Calculated properties

When the CoCu5Al4 (010) surface [C2/m] (t_film = 5.9 Å) is calculated with r2SCAN, the magnetic moment is 0.1 μ_B/atom.
When MoIr5 [Amm2] is calculated with vdW-DF-C09, the average DOS within approximately ±0.4 eV of the Fermi level is 0.817 states/eV per atom.
We ran HSE06 on an Ag(Ni) center (site 2 of 7) in CoNi7Ge4 [Pm] (1/14 substitution) and found that its substitution energy is 1.8 eV.
When LiTbSe2 [R-3m] is calculated with HSE06, the largest on-site spin moment is 5.903 Bohr magnetons.
We ran HSE06+D3(BJ) on an Al(Pt) center in PtTe [R-3m] (1/14 substitution) and found that its average DOS within approximately ±0.4 eV of the Fermi level is 0.377 states/eV per atom.
We ran r2SCAN on Ir substituting for Hf in Co2HfSi2 [I4/mmm] (11.1% Ir) and found that its a is 3.702 Å, its lattice constant c is 9.557 Å, its average distance from the dopant site to its 16 nearest neighbors is 2.984 Å and its ΔV_atom/V_atom is 0.210 %.
When the ordered Mg0.25Hg0.75Te (11-20) surface [R3m] (t_film = 11.5 Å) is calculated with PBEsol, the E_surf is 0.2 J/m2.
We ran HSE06 on Rh4Zn3Sb [I4/mmm] (remark: doubtful: it includes the strain energy of another functional's geometry) and found that its formation energy from the elements is -0.7 eV per atom.
When a Cu(Fe) center in FePt2Ni [P4/mmm] (1/8 substitution) is calculated with BEEF-vdW, the average DOS within approximately ±0.4 eV of the Fermi level is 0.878 states/eV per atom, the spin polarization ratio near the Fermi energy is -49.92 %, the net spin magnetisation per cell is 34.36 Bohr magnetons and the largest on-site spin moment is 3.149 Bohr magnetons.
We ran r2SCAN+D3(BJ)-ATM on a Bi(Se) center (next to 4 Cd) in ordered Cd0.875Hg0.125S0.75Se0.25 [P3m1] (1/6 substitution) (remark: doubtful: the moment doesn't fit the electron count, so bands are partly filled on this k-mesh) and found that its net spin magnetisation per cell is 0.755 Bohr magnetons and its largest on-site spin moment is 0.231 Bohr magnetons.
When the YPd7Si2 (100) surface [I4/mmm] (t_film = 6.0 Å) is calculated with PBEsol, the E_surf is 1.7 J/m2.
We ran PBEsol on the FrK2NbO4 (100) surface [I-42m] (t_film = 13.0 Å) and found that its EA is 2.3 eV.